## trigonal Cd₂HgZn₃Te₆ (P3m1, #156), P3m1 configuration, 30% heteroatomic pairs
DFT (PBEsol) results
ρ: 6.165 g/cm3
avg. NN distance rNN: 2.700 angstrom
a-axis length: 4.431 angstrom
lattice parameter c: 43.95 angstrom

## rhombohedral AsSbSe₃ (R3m, #160)
PBE+D3(BJ) results
ρ: 5.952 g/cm3
avg. NN distance rNN: 2.736 angstrom
a-axis length: 3.898 angstrom
lattice parameter c: 27.58 angstrom
avg. NN distance at the As site (6 neighbors): 2.734 angstrom

## tetragonal Ba₂ZrTiO₆ (P4/mmm, #123), P4mm before relaxation
DFT (PBEsol) results
ρ: 6.170 g/cm3
avg. NN distance rNN: 2.175 angstrom
a-axis length: 4.105 angstrom
lattice parameter c: 8.139 angstrom
minimum nearest-neighbour distance for Ti: 1.940 angstrom

## Ga3N2P (Amm2)
r2SCAN+D3(BJ) results
ρ: 5.285 g/cm3
avg. NN distance rNN: 2.003 angstrom
a-axis length: 5.149 angstrom
unit-cell parameter b: 3.509 angstrom
lattice parameter c: 18.65 angstrom
average distance from the Ga site to its first coordination shell: 2.032 angstrom

## tetragonal BaCaZr₂O₆ (P4/mmm, #123)
DFT (PBEsol) results
ρ: 5.311 g/cm3
avg. NN distance rNN: 2.242 angstrom
a-axis length: 5.866 angstrom
lattice parameter c: 4.142 angstrom
avg. NN distance at the Ca site (12 neighbors): 2.915 angstrom

## monoclinic HfCoIr₂Si₄ (Pm, #6)
DFT (PBEsol) results
ρ: 10.72 g/cm3
avg. NN distance rNN: 2.354 angstrom
a-axis length: 5.491 angstrom
unit-cell parameter b: 3.673 angstrom
lattice parameter c: 5.754 angstrom
lattice angle β of the conventional cell: 101.4 deg

## rhombohedral AgTiS₂ (R3m, #160)
DFT (PBE) results
ρ: 5.132 g/cm3
avg. NN distance rNN: 2.540 angstrom
a-axis length: 3.433 angstrom
lattice parameter c: 20.91 angstrom
avg. NN distance at the Ti site (6 neighbors): 2.466 angstrom

## rhombohedral TiPd (R3̄m, #166)
DFT (r2SCAN) results
ρ: 8.159 g/cm3
avg. NN distance rNN: 2.743 angstrom
a-axis length: 2.883 angstrom
lattice parameter c: 13.08 angstrom
minimum nearest-neighbour distance for Pd: 2.743 angstrom

## Y2ScBiO6 (R3)
DFT (PBEsol) results
ρ: 6.233 g/cm3
avg. NN distance rNN: 2.171 angstrom
a-axis length: 5.713 angstrom
lattice parameter c: 14.92 angstrom
avg. NN distance at the Y site (6 neighbors): 2.274 angstrom

## CsCl-type ScAl, (001) in-plane biaxial strain of +2.4%
DFT (PBEsol) results
ρ: 3.151 g/cm3
avg. NN distance rNN: 2.911 angstrom
minimum distance from Al to its nearest neighbors: 2.911 angstrom
distance from aluminum to the furthest atom in its first coordination sphere: 2.911 angstrom
out-of-plane strain normal to (001): -3.132 %

## trigonal HfW₂N₃ (P3̄m1, #164)
DFT (PBEsol) results
ρ: 15.60 g/cm3
avg. NN distance rNN: 2.160 angstrom
a-axis length: 3.069 angstrom
lattice parameter c: 7.674 angstrom
avg. NN distance at the W site (6 neighbors): 2.178 angstrom

## orthorhombic Ba₃In₂O₃Se₃ (Imm2, #44)
DFT (r2SCAN) results
ρ: 5.490 g/cm3
avg. NN distance rNN: 2.459 angstrom
a-axis length: 4.251 angstrom
unit-cell parameter b: 5.064 angstrom
lattice parameter c: 26.04 angstrom
average distance from the Se site to its first coordination shell: 2.679 angstrom